Calculated properties

| Formula | Symmetry | Case | Theory | Remark | Result |
|---|---|---|---|---|---|
| α-Al2O3 | #167 | defect pair of substitutional germanium on the aluminum site and substitutional carbon on the aluminum site, charge -1, spin 1/2, about C3 symmetry, nucleus: C with 3 O at 1.41 Å and 1 Ge at 1.91 Å, part of the defect, 1.91 Å from the atom with the most spin | PBEsol on HSE06 geometries | this charge is never the stable one | ¹³C isotropic hyperfine parameter a_iso 33.2 MHz; b(¹³C) (where A∥ = a + 2b) 4.57 MHz; spin density integrated over the atom's Voronoi cell 0.033 electrons |
| atomic N adsorbed on GaN(10-10), with one OH on each top Ga and one H on each top N | - | adsorbate surface density 1.01 × 10¹⁸ m⁻² | r2SCAN+rVV10 | at best metastable, as a reacted form is lower in r2SCAN+rVV10; a bond of the surface opens | net Bader charge of the adsorbate -0.59 e; change in vacuum level on adsorption 0.26 eV; adsorbate spin magnetic moment from Hirshfeld partitioning (absolute value) 0.69 μB |
| bixbyite In2O3 | - | defect pair of the oxygen self-interstitial and substitutional molybdenum on the indium site, charge 0, C1 symmetry, local vibrational mode: the 6th highest of 6, mostly of atoms other than the defect's O, in a phonon gap | r2SCAN meta-GGA | its lab check passed, but had no case like this | vibrational frequency in the harmonic approximation 275 cm⁻¹ |
| amorphous Ti47N33O20 with one Ti atom replaced by Rh | - | arithmetic mean over sites | RPBE on r2SCAN geometries | not checked against measurements; a learned potential made the glass; some hops don't start from their lowest state; sites were chosen for an easy hop of the host's atom | energy gained on bringing a Ti vacancy from far away to a neighbouring site -0.29 eV; Q − Q_self for the vacancy hop, with Ti as the self-diffusing atom (barrier difference less binding) -0.18 eV |
| monoclinic HfO2 | #14 | defect pair of substitutional zirconium on the hafnium site and substitutional carbon on the oxygen site, q = -1, S = 1/2, 4-fold coordinated O site with a mean Hf–O distance of 2.20 Å, approximate C1 symmetry | DD-PBE0 on HSE06 geometries | this charge is never the stable one | total spin population on the C atoms 0.69 electrons; total spin population on the Hf atoms 0.09 electrons; total spin population on the O atoms 0.18 electrons; total spin population on the Zr atoms 0.03 electrons |
| tetragonal P42/nmc HfO2 with N occupying 3.12% of anion sites and compensating V_O on 1.56% of O sites | - | clamping: polar-phase (001) plane at 0% biaxial strain, orientation: lowest in energy for this phase, cell: Hf32O61N2 | GGA-PBEsol | not checked against measurements; the tetragonal cell is distorted, and is tetragonal only on average | minimum pseudocubic lattice parameter 5.020 Å; intermediate axis length of the pseudocubic unit cell 5.078 Å; longest pseudocubic lattice parameter 5.224 Å |
| monoclinic Ga2O3 | - | defect pair of substitutional lithium on the gallium site and substitutional beryllium on the gallium site, charge 0, spin 1/2, on the Ga site with 4 O at a mean 1.84 Å and the Ga site with 4 O at a mean 1.84 Å, about C1 symmetry, nucleus: Li with 4 O at 1.85 to 2.10 Å, part of the defect, 1.93 Å from the atom with the most spin | r2SCAN on HSE06 geometries | - | a_iso(⁷Li) -2.81 MHz; dipolar HFCC A_dip of ⁷Li (A∥ = A_iso + 2A_dip) 2.19 MHz; e²qQ/h for ⁷Li 0.27 MHz; spin density integrated over the atom's Voronoi cell -0.004 electrons |
| hydroxylated α-cristobalite SiO2(101) (single silanols, 4.9 OH/nm²) | - | band of the symmetric Si-Cl stretch of Cl bonded to Si (mixed with the skeletal bend at Si bonded to C, two Cl and O; one mode per cell) at the reacting site after the step O-H* + Si(nPr)Cl3 → O-Si(nPr)Cl2* + HCl, slab model with a cell area of 1.6 nm² | r2SCAN+rVV10 | the product may have lower forms; less sure, as it couples to atoms that were held | contrib. of named motion to band 65 % |